First-principles data

CuScTe$_{2}$ (space group P3m1) was studied in DFT-HSE06, where its calculated minimum direct energy gap equals 1.49 eV.

Within DFT-PBE, V2MoB6 (space group P6/mmm) is found to have a density ρ of 5.92 g/cm^3, an energy relative to the most stable decomposition products of 57 meV atom⁻¹, a cohesive energy E$_{c}$ of 6.65 eV/atom and a total density of states (TDOS) at E$_{F}$ of 0.41 per eV per atom.